Calculated properties

BGa2Ir2Sr (#123)
functional: DFT-r2SCAN
ε1 at 633 nm: 5.4
imaginary part of the relative permittivity at 633 nm: 17

Ag2UO2(PO4)2 (C2/m)
functional: DFT-r2SCAN
hole effective mass along c: 1.4 m_0
hole effective mass along b: 5.2 m_0
effective mass of holes normal to the (100) plane: 23 m_0